[r2SCAN+U] triclinic WScMn2O6 (P1, No. 1): average volume per atom = 11.7 Å³/atom
[r2SCAN+U] orthorhombic V2NbFeO8 (Imm2, No. 44) (remark: the magnetic order is undecided): magnetic moment per atom = 0.00 μB per atom